Computed values

A neutral Te monovacancy (V_Te) (next to 3 Hg and 1 Zn) in ordered Hg0.5Zn0.5Te (R3m, No. 160) (in-plane biaxial strain of +2.4%, (0001) orientation (pseudocubic {111}), 28-atom simulation cell, elemental phases as reference) was studied in DFT (PBE) (remark: doubtful: it includes the strain energy of another functional's geometry), where its formation energy equals 1.29 eV. A neutral Ti-on-Ag antisite defect (Ti_Ag) in barium silver titanium sulfide BaAg2TiS4 (I222, No. 23) (32-atom cell, chemical potentials of the pure elements) was studied in PET-OMat-S (machine-learned potential), where its formation energy equals -0.48 eV. Within r2SCAN meta-GGA, a neutral Ge-on-Sn antisite defect (Ge_Sn) (site 3 of 3) in Sn3Ge4Si5 (P3m1, No. 156) (36-atom cell, chemical potentials of the pure elements) is found to have a formation energy of -0.34 eV. Within r2SCAN+D3(BJ)-ATM, a neutral Se monovacancy (V_Se) (site 2 of 2) in Cd6TeS3Se2 (Cm, No. 8) (36-atom cell, chemical potentials of the pure elements) (remark: doubtful: it includes the strain energy of another functional's geometry) is found to have a formation energy of 3.29 eV. Within PET-OMat-S (machine-learned potential), a neutral Se interstitial in Zn6S2Se3Te (Pm) (24-atom cell, from the pure elements) is found to have a formation energy of 2.25 eV. Within PET-OMat-S+D3(BJ) (machine-learned potential), a neutral Al vacancy (site 5 of 8) in Al8Se5S3 (P3m1) (48-atom cell, from the pure elements) is found to have a formation energy of 2.53 eV. A neutral Zr monovacancy (V_Zr) (site 2 of 2) in zirconium tungsten carbide Zr4WC5 (R-3m, No. 166) (30-atom cell, chemical potentials of the pure elements) was studied in r2SCAN meta-GGA, where its formation energy equals 9.40 eV. The neutral Li interstitial (Li_i) in zinc-blende ZnSe (selenium-rich, 32 atoms/cell) was studied in PBE+D3(BJ), where its formation energy equals 0.48 eV.